Formula; Space group; Case; Method; Remark; Mean electron mass [electron masses]; experimental value
HCl; I4mm; at 3 GPa; r2SCAN+D3(BJ); -; 0.57; -
tetragonal GeSi5N8; I-4; -1.5% uniaxial strain along [110]; DFT (LDA); doubtful; 0.62; -
tetragonal AlNbO4; P-4m2; -; vdW-DF2; doubtful; 0.72; -
CdZnCl4; -; sheet, +2.4% biaxial strain in its plane; DFT-PBE; -; 0.46; -
K2Ge2Se5; C2/c; -; DFT-PBE; -; 0.39; -
smithsonite (ZnCO3); -; +1.5% biaxial strain in the (0001) plane; WC; -; 0.68; -
rhombohedral InGa3O6; R3; +2% biaxial strain in the (0001) plane; DFT (LDA); -; 0.20; -
monoclinic Hf2ZrGeSi2N8; C2; -; DFT-PBEsol; doubtful: the differences between the cells may be largely numerical noise or rounding; 0.66; -
monoclinic MgHgSe2; Pm; +0.5% biaxial strain in the (001) plane; DFT (LDA); -; 0.07; -
Ge2Sc2Te5; P-3m1; -; DFT (LDA); -; 0.58; -
T1-phase NaNbO3; Cmcm; -; MS2; doubtful; 0.45; -
rhombohedral In3GaP4; R3m; -1.5% uniaxial strain along [0001]; DFT-PBEsol; -; 0.08; -
orthorhombic Sc2InGa2N5; Immm; on the lattice of Sc2InAl2N5; DFT-r2SCAN; -; 0.54; -
rhombohedral GaAlO3; R-3c; -; DFT-PBE; -; 0.30; -
hexagonal W3MoS8; P-6m2; -; PBE+D3(BJ); -; 0.57; -
tetragonal BaCaTi2O6; P4mm; on the lattice of BaSrTi2O6; PBEsol+U; doubtful; 0.75; -
cubic NaTl3Li4S4; P-43m; -; DFT (LDA); -; 0.54; -
27R-SiC; R3m; +1% biaxial strain in the (0001) plane; DFT-r2SCAN; -; 0.39; unstrained SiC (phase not stated): electron mass 0.6 m_e
WMo3S4Se4; P3m1; -; GFN1-xTB (tight binding); doubtful: it relaxed to a cell whose proportions differ from the given one's by over 8%; 0.86; -
rhombohedral LiBiPb2O6; R3; -; DFT-PBEsol; doubtful; 2.29; -
AgTaO3; Pm-3m; -; DFT (LDA); -; 0.33; -
orthorhombic HfZr3O8; Amm2; -3% biaxial strain in the (001) plane; DFT-PBEsol; -; 0.88; -
TlSbO3; R-3; -; DFT-PBEsol; doubtful; 1.80; -
monoclinic HfZrO4; Pc; -; DFT-PBE; -; 2.01; -